Crystal, Symmetry, Theory, Remark, Net magnetic moment [μB/atom]
CuFeO(OH)₂F, Cc, r²SCAN+rVV10, -, 0.00
HoCo₂Si₂, I4/mmm, DFT (PBE), 4f moments left out, 0.00
OsRhSb₅Se, P1, r²SCAN+rVV10, -, 0.00
Sc₂Rh₉Zn₉, C2/m, DFT (r2SCAN), -, 0.00
Na2NiCoO4, P-1, DFT (r2SCAN), the magnetic order is undecided, 0.00
cadmium(II) bromide (CdBr₂), P6₃mc, r²SCAN+D4, -, 0.00
cesium hexafluororhenate(IV) (Cs₂ReF₆), P3̄m1, r²SCAN+rVV10, -, 0.00
LaY₃Be₂O₈, P2₁, DFT (r2SCAN), -, 0.00
ScNi₃BeGa, R3m, DFT (r2SCAN), -, 0.00
NaCu₃Te₂, R3̄m, r²SCAN+D3, -, 0.00
zirconium oxysulfide (ZrOS), R3̄m, r²SCAN+rVV10, -, 0.00
La₂InTe₄Cl, Pbam, r²SCAN+rVV10, -, 0.00
potassium difluorophosphate (KPO₂F₂), Pnma, r²SCAN+rVV10, -, 0.00
Li₂TlSb, Fm3̄m, DFT (PBE), -, 0.00
KLi₂Be₃P₃, P2₁/m, r²SCAN+rVV10, -, 0.00
Ba₂LuBiO₆, C2/m, DFT (r2SCAN), -, 0.00
Mg₂Ni₃O₅, C2/m, DFT (r2SCAN), -, 0.00
Li₄P₂Se₆, P3̄1m, r²SCAN+rVV10, -, 0.00
Ag₂HgSI₂, Cmc2₁, DFT (PBE), -, 0.00
Pt3Ga, P4/mbm, DFT (r2SCAN), -, 0.00
Cr₂NbO₆, P2₁, r²SCAN+U, -, 0.56
CuNiO₂, P3₁21, DFT (r2SCAN), -, 0.25
Lu₂O₂(CN₂), P3̄m1, DFT (PBE), -, 0.00
chalcopyrite MgSiAs2, I-42d, DFT (PBE), -, 0.00
Lu₂Te₅O₁₃, P1̄, r²SCAN+D4, -, 0.00
Nb₅Ga₄, P6₃/mcm, DFT (PBE), -, 0.00
MnVO₃, R3̄, DFT (PBE), -, 0.20
Hg4MnS5, R3m, r²SCAN+rVV10, -, 0.00
Mn₂(CO₃)(SO₃), Pmc2₁, r²SCAN+U, -, 0.00
Ba₄Sb₂S₉, I4̄, r²SCAN+rVV10, -, 0.00
SiB₂O₅, P1, DFT (r2SCAN), -, 0.00
lanthanum tantalate (LaTaO₄), P2₁/m, hybrid DFT (HSE06), -, 0.00